{"formula": "PtTe2", "case": "sheet", "xc": "WC", "ionisation energy [eV]": 4.83}
{"formula": "LiZnAuSn", "sg": "F4̄3m, cubic", "case": "under 4.5 GPa", "xc": "r²SCAN", "average volume per atom [Å³ per atom]": 16.6}
{"formula": "CuAgCl2", "sg": "P-4m2", "xc": "GGA-PBEsol", "volumetric mass density [g cm⁻³]": 4.661, "average distance from each atom to its closest neighbor [Å]": 2.358, "unit-cell edge length a [Å]": 3.800, "unit-cell parameter c [Å]": 5.978, "average nearest-neighbor distance at the 4-coordinate Cl site [Å]": 2.423}
{"formula": "Hg₂Zn₂S₃Se", "sg": "P3m1, trigonal", "case": "cell parameters taken from Cd₂Zn₂S₃Se", "xc": "HSE06+D3(BJ)", "calculated electronic band gap [eV]": 0.84}
{"formula": "ScInO₃", "sg": "I4/mcm, tetragonal", "xc": "r²SCAN", "calculated electronic band gap [eV]": 1.70}
{"formula": "Ta₂Nb₂V₂C₅N", "sg": "Pm, monoclinic", "case": "biaxially strained by +2% in the (001) plane", "xc": "GGA-PBEsol", "density of states within about 0.4 eV of the Fermi energy [states/eV per atom]": 0.444, "E(ε) − E(0) [meV per atom]": 8.853, "mean in-plane normal stress in the tension-positive convention [GPa]": 6.752}
{"formula": "Sn2GeSi3N8", "sg": "C2", "case": "+0.8% biaxial strain in the (001) plane", "xc": "GGA-PBE", "electron effective mass [m_e]": 0.26}
{"formula": "Ge₂CO₂", "sg": "I4̄m2, tetragonal", "case": "(001) in-plane biaxial strain of +1%, no out-of-plane cell relaxation", "xc": "PBE+D3(BJ)", "calculated electronic band gap [eV]": 1.35}
{"formula": "HfTa₄C₂N₃", "sg": "R3m, rhombohedral", "case": "under 8 GPa", "xc": "TPSS", "average volume per atom [Å³ per atom]": 10.9}
{"formula": "CaNi₂Ge₂", "sg": "I4/mmm, tetragonal", "xc": "GGA-PBEsol", "volumetric mass density [g cm⁻³]": 6.241, "average distance from each atom to its closest neighbor [Å]": 2.494, "unit-cell edge length a [Å]": 4.035, "unit-cell parameter c [Å]": 9.895, "average nearest-neighbor distance at the 5-coordinate Ge site [Å]": 2.387}
{"formula": "CaAgZn2", "sg": "Fm-3m", "xc": "LDA", "density of states within about 0.2 eV of the Fermi energy [states/eV per atom]": 0.507, "average Fermi velocity [10⁵ m/s]": 6.361}
{"formula": "PdCd₃", "sg": "Pm3̄m, cubic", "xc": "r²SCAN", "elastic tensor component C44 [GPa]": 44.32, "Poisson's ratio νH in the Hill approximation": 0.372, "longitudinal wave velocity of the polycrystalline aggregate [km s⁻¹]": 3.623, "transverse wave speed cT in a polycrystalline solid [km s⁻¹]": 1.637, "elastic Debye temperature θD [K]": 207.7}
{"formula": "Hf₃Si₃N₈", "sg": "Pm, monoclinic", "xc": "MACE-MPA-0+D3(BJ) (machine-learned potential)", "minimum optical phonon frequency ω_min at the Γ point (imaginary modes negative) [cm^-1]": 53.99}
{"formula": "Fe₂Pt₃Ni₃", "sg": "Pmmm, orthorhombic", "xc": "PET-OMat-S (machine-learned potential)", "formation energy from the elements [eV per atom]": -0.18}
{"formula": "Ba₂SnTiO₆", "sg": "P4/mmm, tetragonal", "case": "under +4.5% shear between [100] and [001]", "xc": "optB88-vdW", "electron effective mass [m_e]": 0.37}
{"formula": "Sc₂InGaO₆", "sg": "P6̄m2, hexagonal", "xc": "PBE0", "calculated Eg (direct) [eV]": 4.939}